Compound & Space group & Case & Theory & Remark & Result \\
\hline
YO$_4$N & Pcca & electron carriers & r²SCAN + SOC & The electrons are so heavy that they may hop rather than move in bands, which the calculation assumes & largest ratio of power factor to scattering time at 300 K 7.9 ×10¹⁰ W/(m K² s); largest ratio of power factor to scattering time at 600 K 9.7 ×10¹⁰ W/(m K² s); largest ratio of power factor to scattering time at 900 K 9.9 ×10¹⁰ W/(m K² s) \\
SnGe$_3$O$_8$ & Immm & p-type transport & HSE06 + SOC & - & largest ratio of power factor to scattering time at 300 K 4.7 ×10¹⁰ W/(m K² s); largest ratio of power factor to scattering time at 600 K 13 ×10¹⁰ W/(m K² s); largest ratio of power factor to scattering time at 900 K 24 ×10¹⁰ W/(m K² s) \\
defect chalcopyrite Ga$_2$CdTe$_4$ & - & p-type transport & HSE06 + SOC & - & largest ratio of power factor to scattering time at 300 K 5.9 ×10¹⁰ W/(m K² s); largest ratio of power factor to scattering time at 600 K 19 ×10¹⁰ W/(m K² s); largest ratio of power factor to scattering time at 900 K 35 ×10¹⁰ W/(m K² s) \\
AlNaF$_4$ & Cmcm & electron carriers & r²SCAN + SOC & - & largest ratio of power factor to scattering time at 300 K 3.2 ×10¹⁰ W/(m K² s); largest ratio of power factor to scattering time at 600 K 9.0 ×10¹⁰ W/(m K² s); largest ratio of power factor to scattering time at 900 K 16 ×10¹⁰ W/(m K² s) \\
WZnSr$_2$O$_6$ & P2$_1$/c & p-type transport & HSE06 + SOC & - & largest ratio of power factor to scattering time at 300 K 34 ×10¹⁰ W/(m K² s); largest ratio of power factor to scattering time at 600 K 56 ×10¹⁰ W/(m K² s); largest ratio of power factor to scattering time at 900 K 61 ×10¹⁰ W/(m K² s) \\
SnYF$_7$ & P2$_1$/c & electron carriers & r²SCAN + SOC & - & largest ratio of power factor to scattering time at 300 K 3.5 ×10¹⁰ W/(m K² s); largest ratio of power factor to scattering time at 600 K 9.6 ×10¹⁰ W/(m K² s); largest ratio of power factor to scattering time at 900 K 14 ×10¹⁰ W/(m K² s) \\
SrO2 & Pnma & holes & r²SCAN + SOC & - & largest ratio of power factor to scattering time at 300 K 33 ×10¹⁰ W/(m K² s); largest ratio of power factor to scattering time at 600 K 63 ×10¹⁰ W/(m K² s); largest ratio of power factor to scattering time at 900 K 73 ×10¹⁰ W/(m K² s) \\
Ca$_2$CO$_3$F$_2$ & Pbcn & p-type transport & HSE06 + SOC & The holes are so heavy that they may hop rather than move in bands, which the calculation assumes & largest ratio of power factor to scattering time at 300 K 3.5 ×10¹⁰ W/(m K² s); largest ratio of power factor to scattering time at 600 K 2.4 ×10¹⁰ W/(m K² s); largest ratio of power factor to scattering time at 900 K 1.8 ×10¹⁰ W/(m K² s) \\
MgZnS2 & Pmn21 & holes & HSE06 + SOC & - & maximum PF/τ at 300 K with a Seebeck coefficient of at least 100 μV/K in magnitude 11 ×10¹⁰ W/(m K² s) \\
Cs$_2$LiScI$_6$ (cesium lithium scandium iodide) & P$\bar{3}$m1, #164 & hole transport & r²SCAN + SOC & - & largest ratio of power factor to scattering time at 300 K 10 ×10¹⁰ W/(m K² s); largest ratio of power factor to scattering time at 600 K 25 ×10¹⁰ W/(m K² s); largest ratio of power factor to scattering time at 900 K 32 ×10¹⁰ W/(m K² s) \\
ThBaBr$_6$ & Pmma & electron carriers & r²SCAN + SOC & The electrons are so heavy that they may hop rather than move in bands, which the calculation assumes & largest ratio of power factor to scattering time at 300 K 2.1 ×10¹⁰ W/(m K² s); largest ratio of power factor to scattering time at 600 K 2.0 ×10¹⁰ W/(m K² s); largest ratio of power factor to scattering time at 900 K 2.2 ×10¹⁰ W/(m K² s) \\
Sn$_2$O$_3$ & C2/m & electron carriers & HSE06 + SOC & - & largest ratio of power factor to scattering time at 300 K 10 ×10¹⁰ W/(m K² s); largest ratio of power factor to scattering time at 600 K 27 ×10¹⁰ W/(m K² s); largest ratio of power factor to scattering time at 900 K 47 ×10¹⁰ W/(m K² s) \\